Computed values

GGA-PBE run on t-tellurium, +1% biaxial strain in the (0001) plane finished: lowest optical phonon frequency at Γ (imaginary shown as negative) = 82.08 cm^-1
DFT-LDA run on TaIr3 (Pm-3m), on the lattice of HfIr3 finished: lowest optical phonon frequency at Γ (imaginary shown as negative) = 120.1 cm^-1
MACE-MPA-0+D3(BJ) (machine-learned potential) run on NaTaS3 (R3c) finished: lowest optical phonon frequency at Γ (imaginary shown as negative) = 46.84 cm^-1
DFT-LDA run on B2 YZn, +2% biaxial strain in the (111) plane finished: lowest optical phonon frequency at Γ (imaginary shown as negative) = 135.9 cm^-1
GGA-PBEsol run on Na3AgO (Pm-3m) finished: lowest optical phonon frequency at Γ (imaginary shown as negative) = 86.51 cm^-1, refractive index difference ne − no = 0.000
SevenNet-0 (machine-learned potential) run on GeSi3 (P3m1), +1% biaxial strain in the (10-10) plane finished: lowest optical phonon frequency at Γ (imaginary shown as negative) = 115.0 cm^-1
rigid-ion Morse (force field) run on cubic SrTiO3 (Pm-3m), at 16 GPa finished: lowest optical phonon frequency at Γ (imaginary shown as negative) = 200.9 cm^-1
GFN1-xTB (tight binding) run on ε-cobalt monosilicide, +4.5% shear strain between [001] and [110] finished: lowest optical phonon frequency at Γ (imaginary shown as negative) = 160.9 cm^-1